With r²SCAN, we obtain for silicon-site zinc (Zn_{Si}) in 3C-SiC (total magnetic moment 3 μB for q = +1 and 2 μB for q = 0) (remark: such energies were too low in their lab check) a vertical luminescence energy for conduction-band electron capture, initial defect charge +1 of 1.41 eV and an optical ionization energy (vertical) for hole detrapping from charge +1 of 0.31 eV.